Calculated properties

| compound | space group | system | functional | remark | result |
|---|---|---|---|---|---|
| tetragonal Ga4AlSb4As | I-4m2 | - | r2SCAN | - | mass per unit volume 5.199 g/cm3; ⟨dNN⟩ 2.609 Å; length of lattice vector a 4.292 Å; c-axis length 30.10 Å; mean distance d_avg of the 4 nearest atoms from the Sb site 2.645 Å |
| monoclinic YGaAl2N4 | Cm | - | PBEsol | - | electron effective mass m* 0.24 m_e |
| Ni2Co3Pd | P-6m2 | -0.5% biaxial strain in the (11-20) plane | PBEsol | - | net magnetic moment μ 1.1 μ_B/atom |
| trigonal MgCd2Zn5Se8 | P3m1 | - | PBEsol | - | calculated band gap 0.9 eV |
| cubic ScNbW4 | F-43m | - | PET-OMAD-S (machine-learned potential) | - | polycrystalline shear modulus in the Voigt-Reuss-Hill approximation 88.39 GPa; VRH-averaged elastic modulus E 233.4 GPa; elastic constant C11 317.4 GPa; elastic constant C12 166.4 GPa; elastic constant C44 98.24 GPa; isotropic Poisson ratio (VRH) 0.321 |
| orthorhombic Ba2Zn4AlGaSn2 | Amm2 | - | GAM | - | ΔEf 0.0 eV per atom |
| hexagonal-diamond Ge | P63/mmc | +2% uniaxial strain along [1-100] | LDA | - | lowest zone-center optical phonon frequency (negative if imaginary) 48.05 1/cm |
| cubic Ca2CuSi | Fm-3m | - | PET-OMAD-S (machine-learned potential) | - | atomic volume 22 Å³ per atom |
| ScSn | Cmcm | - | LDA | - | electronic DOS in a window of about ±0.2 eV centered on the Fermi energy 0.570 states/eV per atom; average band velocity magnitude at EF 4.337 10⁵ m/s |
| trigonal NaRhS2 | P-3m1 | - | PBEsol | without LO-TO splitting | highest-frequency Γ mode without LO–TO splitting 327 1/cm |
| cubic SnHfO3 | - | - | MS0 | - | calculated band gap 1.9 eV |
| tetragonal Li2ZnPbO4 | I-42m | - | SevenNet-0 (machine-learned potential) | - | bulk modulus K 69 GPa |
| tetragonal Ba2ZrTaO6 | P4/mmm | - | HSE06 | doubtful: it includes the strain energy of another functional's geometry | ΔEf -3.2 eV per atom |
| tetragonal MgLaPd2Ga | I-4m2 | - | HSE06 | - | calculated band gap 0.0 eV |
| CaAg3Al2 | Cmmm | - | r2SCAN | - | ΔEf -0.3 eV per atom |
| cubic Ba2ZrPbO6 | Fm-3m | +1% [111] uniaxial strain | MS0 | - | atomic volume 15 Å³ per atom |